ωB97M-V/SMD//B3LYP-D4 predicts that the Ge-Ge bond oxidation of GeH2(GeH3)-GeH3 (germanium cluster model) by H2O2 with F⁻ in aqueous solution (microsolvated by 3 additional waters, 1 M etchant with its components preassociated, oxidation in a single step) (remark: this method missed its lab check) has an electronic energy of the transition state relative to the separated reactants (2 Ge-O bonds form, Ge-Ge breaks, O-O breaks and H transfer) of 121.5 kJ/mol. optB86b-vdW predicts that a bilayer of GaSe-type GaInSe2 (Se-Ga-In-Se from the bottom) sliding from AbbA BaaB to AbbA CbbC stacking (stacking notation starts at the bottom, capitals mark anions) (remark: not checked against measurements) has an in-plane lattice parameter a constrained to the monolayer value of 3.893 Å, a change in the electrostatic potential rise from the vacuum below to the vacuum above of -10.3 mV and an out-of-plane 2D switchable polarisation (magnitude of ΔPz/2) of 0.046 pC/m. HSE06 ΔSCF on r²SCAN+rVV10 geometries predicts that a surface Hf atom (bonded to 4 O and 2 F, and to Cl of the adsorbate; 1.1 Å below the adsorbate-free surface's top heavy atom) beside reacted SiCl4 (split into Cl3Si (on Hf and O) and Cl (on Hf)) on fluorinated monoclinic HfO2(001), with 7.6 bridging F per nm² (coverage 0.95 per nm²) (remark: its lab check passed, but had no case like this; one of several forms of this termination; the surface is metastable, as it has a lower form; other products may be lower; less sure for a transition metal in a compound) has a ΔBE(Hf 4f7/2) vs. the substrate peak of 0.11 eV. r²SCAN+rVV10 predicts that the band of the Si-O stretch of OH bonded to Si (the higher in wavenumber of 2 such; one mode per cell) at the reacting site after the step O-Ru(EtCp)* + N2H4 → O-Ru(NHNH2)* + EtCpH (earlier: Ru(EtCp)(dmpd) binds at O-H and loses dmpd as Hdmpd; dmpd = 2,4-dimethylpentadienyl) on hydroxylated (101) face of α-cristobalite SiO2 with 4.9 OH nm⁻² present as single silanols (A_cell = 1.6 nm²) (remark: the product may have lower forms) has an average length of the stretching bonds of 1.605 Å and a Cartesian interatomic force constant along the bond of 28.7 eV/Å².